First-principles data

According to ωB97X-D3(BJ), the TS of the ligand exchange BBr3(g) + AlH3(g) → BHBr2(g) + AlH2Br(g) (singlet path, step 2 of 2) has a magnitude of the imaginary wavenumber of 21 cm^-1, a r(B–Al) for the extra bond linking the two reactants of 2.78 Å, a Mayer bond order of the additional B–Al bond between the two reactants of 0.13 and a net charge of the first reactant fragment from Hirshfeld population analysis of -0.07 e.
According to r2SCAN+rVV10, Pd(acac)2 adsorbed on α-cristobalite SiO2(101) with 4.9 single silanols per nm² (coverage 0.61 per nm², intact) (remark: this method missed its lab check) has an adsorbate binding energy Eb (more negative = stronger binding) of -1.55 eV.
According to PBEsol ΔSCF on r2SCAN+rVV10 geometries, an S atom (in CH3O3S, which has no bond to the surface; bonded to 3 O and C; accepting an H bond from N) of reacted MeSO3H (split into CH3O3S (with no bond to the surface) and H (on N)) on β-Si3N4 (0001) with surface densities of 6.0 nm⁻² for NH2 and 6.0 nm⁻² for NH (coverage 0.67 per nm²) (remark: not checked against measurements; other products may be lower) has a S 2p3/2 binding energy shift with respect to S bound to 3 O and one C in gaseous methanesulfonic acid of -3.09 eV.
According to hybrid DFT (HSE06), Sb on Sn's site in free-standing monolayer SnS (puckered) (remark: one charge is never the lowest in HSE06 (negative U); such values missed their lab check) has a transition level ε(+/0) measured from the VBM of 1.64 eV, a transition level ε(+/0) measured down from the CBM of 0.59 eV, a (+1/0) charge transition level relative to the vacuum level of -3.57 eV, a transition level ε(0/-) measured from the VBM of 1.41 eV, a transition level ε(0/-) measured down from the CBM of 0.82 eV and a (0/-1) charge transition level relative to the vacuum level of -3.80 eV.
At the PBE0-D3(BJ) level, the gas-phase reaction BaF2 → BaF + F shows an interatomic distance from barium to the fluorine atom of the leaving ligand in the reactant of 2.206 Å, a total Wiberg-Mayer bond order to the leaving ligand of 0.26, a relaxed bond stiffness (inverse compliance) of the bond being cleaved of 183 N/m, a q_Bader(LG), reactant (LG = leaving group) of -0.82 e and an electronic bond dissociation energy without fragment relaxation of 575 kJ mol⁻¹.
According to hybrid DFT (HSE06), the (Ti(Hf) + H(i)) complex in m-hafnia (in its lowest form at each charge) (remark: the supercell may bias an open shell's anisotropy; not checked against measurements) has a minimum principal component of the elastic dipole tensor for q = 0 (positive = expansive) of -4.9 eV, a middle principal value of the elastic dipole tensor Pij at q = 0 (positive = expands the crystal) of -4.1 eV and a P1 in the 0 charge state (elastic dipole principal values ordered P1 ≥ P2 ≥ P3, positive for dilatation of the crystal) of 0.6 eV.
At the DFT (r2SCAN) level, an In atom (bonded to 5 O; 3.80 Å from the defect) at an O vacancy (charge +2; the missing O was bonded to 3 In and 1 Ga; nearest metals In at 2.2 Å, In at 2.3 Å, In at 2.4 Å, Ga at 2.4 Å and In at 3.1 Å) in amorphous oxide with a metal composition of In:Ga:Zn = 4:1:1 (remark: such values missed their lab check, which had only other elements; a learned potential made the glass) shows a QCC C_Q for In-115 of -88 MHz and a ηQ of 0.57.
At the LAK + Boltzmann transport with a constant mean free path level, La4Rh3 intermetallic (I-43d) (r2SCAN structure) (remark: not checked against measurements) shows a transverse orbital magnetoresistance Δρ/ρ at Bλ = 100 T nm (averaged over three axes) of 2.6 %, a transverse orbital magnetoresistance Δρ/ρ at Bλ = 1000 T nm (averaged over three axes) of 62 %, an orbital contribution to the longitudinal magnetoresistance at Bλ = 100 T nm, averaged over x, y and z of 1.4 % and an orbital contribution to the longitudinal magnetoresistance at Bλ = 1000 T nm, averaged over x, y and z of 14 %.